At the r²SCAN level, Sr4PtN (space group C2/c) shows a reflectivity at 450 nm of 27 %, a reflectivity at 550 nm of 29 %, a reflectivity at 633 nm of 32 % and a reflectivity at 650 nm of 34 %.
According to r²SCAN, TaAu2Zn (space group P4/mmm) has a reflectivity at 450 nm of 42 %, a reflectivity at 550 nm of 45 %, a reflectivity at 633 nm of 59 % and a reflectivity at 650 nm of 62 %.
According to r²SCAN, YbFe6Ge6 (space group P6/mmm) has a reflectivity at 450 nm of 46 %, a reflectivity at 550 nm of 51 %, a reflectivity at 633 nm of 52 % and a reflectivity at 650 nm of 52 %.
At the r²SCAN level, Mg14AgIn (space group No. 123) shows a reflectivity at 450 nm of 89 %, a reflectivity at 550 nm of 90 %, a reflectivity at 633 nm of 90 % and a reflectivity at 650 nm of 90 %.
At the r²SCAN level, La4IrPt2 (space group No. 12) shows a reflectivity at 450 nm of 41 %, a reflectivity at 550 nm of 41 %, a reflectivity at 633 nm of 51 % and a reflectivity at 650 nm of 50 %.
According to r²SCAN, SrPtAgGa2 (space group P4/nmm) has a reflectivity at 450 nm of 65 %, a reflectivity at 550 nm of 64 %, a reflectivity at 633 nm of 67 % and a reflectivity at 650 nm of 66 %.
According to r2SCAN+rVV10, USnTe (space group No. 129) has a reflectivity at 450 nm of 36 %, a reflectivity at 550 nm of 34 %, a reflectivity at 633 nm of 40 % and a reflectivity at 650 nm of 42 %.
According to r²SCAN, Ca2Zn3Ga (space group No. 8) has a reflectivity at 450 nm of 60 %, a reflectivity at 550 nm of 68 %, a reflectivity at 633 nm of 63 % and a reflectivity at 650 nm of 61 %.